crystal  space group  system  functional  result  measured
ordered Hf0.5Zr0.25Ti0.25Si  Pm  under biaxial strain of -1.5% in the (100) plane  DFT-PBEsol  lattice constant a 5.217 Å; lattice constant b 3.672 Å; lattice constant c 6.674 Å; density 7.902 g/cm³; mean distance to the nearest neighbour 2.524 Å; shortest distance from Hf to its first shell of neighbours 2.619 Å  -
27R-SiC  -  +1.6% strain applied along the [11-20] axis  DFT-PBEsol  lattice constant a 3.082 Å; lattice constant c 67.89 Å; density 3.188 g/cm³; mean distance to the nearest neighbour 1.886 Å; shortest distance from C to its first shell of neighbours 1.885 Å; longest distance from C to its first shell of neighbours 1.899 Å  unstrained SiC (27R, R3m): a = 3.08, c = 68 Å, density = 3.21 g/cm³
lanthanum lutetium aluminum oxide La2LuAlO6  C2/m  -1.2% strain applied along the [010] axis  DFT-r2SCAN  lattice constant a 9.735 Å; lattice constant b 5.549 Å; lattice constant c 5.692 Å; density 7.534 g/cm³; mean distance to the nearest neighbour 2.037 Å; shortest distance from O to its first shell of neighbours 1.899 Å  -
ordered Cd0.6Hg0.2Mg0.1Zn0.1Te  Pm  -  DFT-PBE  lattice constant a 8.052 Å; lattice constant b 4.653 Å; lattice constant c 19.13 Å; density 5.713 g/cm³; mean distance to the nearest neighbour 2.824 Å; β of the conventional cell 98.07 °  -